{"formula": "Mo3Al", "sg": "Pm-3n, cubic", "case": "randomly distributed O interstitials, c = 3.1/100 per lattice site", "xc": "DFT (PBEsol)", "closest O···O contact [Å]": 2.35, "shortest O–Al distance [Å]": 1.72, "shortest O–Mo distance [Å]": 1.96, "closest Al···Al contact [Å]": 3.97, "shortest Al–Mo distance [Å]": 2.53, "closest Mo···Mo contact [Å]": 2.36}